Simulation summary

| compound | system | functional | remark | result |
|---|---|---|---|---|
| Mo((CH3)3CN)2(N(CH3)2)2-then-SiH3Cl thermal ALD process for Mo5Si3 on Si-terminated Mo5Si3(110) | doses: 10 Pa for 2 s then 100 Pa for 10 s, with 5 s purges | a mean-field microkinetic model on optB88-vdW//rev-vdW-DF2 (worse than guessing on published processes) | this model missed its lab check; growth from the precursor alone may be false; the model has no sink for the precursor's carbon, so any that stays limits growth; some by-products' volatility is assumed; saturation is unsure, as dense layers rebuild the surface; no growth of Mo5Si3, with solid Si3N4 favoured; that may be false, as this functional puts deposition too far uphill | net Mo growth per cycle (400 °C) 0.00 atoms/nm²; net Si growth per cycle (400 °C) 0.00 atoms/nm² |
| thermal atomic layer deposition of Mo on Mo(111) from MoO2I2 and H2O, with MoO2I2 dosed first | doses: 10 Pa for 2 s then 100 Pa for 10 s, with 5 s purges | a mean-field microkinetic model on RPBE//rev-vdW-DF2 (worse than guessing on published processes) | this model missed its lab check; a real surface may go on oxidising; saturation is unsure, as dense layers rebuild the surface; no growth of Mo; that may be false, as this functional puts deposition too far uphill | net Mo growth per cycle (100 °C) 0.00 atoms/nm² |
| thermal ALD of MoSi2 on Si-terminated hexagonal MoSi2(10-11) from MoCl4, then Si2Cl6, then H2 | doses: 10 Pa for 2 s then 100 Pa for 10 s then 100 Pa for 10 s, with 5 s purges | a mean-field microkinetic model on optB88-vdW//rev-vdW-DF2 (worse than guessing on published processes) | this model missed its lab check; some by-products' volatility is assumed; saturation is unsure, as dense layers rebuild the surface; no growth of MoSi2, with solid MoCl2 favoured; that may be false, as this functional puts deposition too far uphill | net Mo growth per cycle (200 °C) 0.055 atoms/nm²; net Si growth per cycle (200 °C) 0.00 atoms/nm² |
| thermal ALD process for Mo2N with a Mo(C6H6)2 dose, then a (CH3)2NNH2 dose, on Mo/N-terminated β-Mo2N(001) | doses: 10 Pa for 2 s then 100 Pa for 10 s, with 5 s purges | a mean-field microkinetic model on RPBE//rev-vdW-DF2 (worse than guessing on published processes) | this model missed its lab check; the model lacks some of a nitride's states, so a lack of growth may be false; the model has no sink for the precursor's carbon, so any that stays limits growth; saturation is unsure, as dense layers rebuild the surface; no growth of Mo2N, with solid C favoured; that may be false, as this functional puts deposition too far uphill; not yet steady | net Mo growth per cycle (400 °C) 0.00 atoms/nm²; net N growth per cycle (400 °C) 0.026 atoms/nm² |